{"compound": "C-face 4H-SiC(000-1) with 1 ML of H in on-top sites", "method": "r2SCAN on r2SCAN+rVV10 geometries", "high-frequency dielectric constant along the surface normal at the centre of a thin slab": 6.6}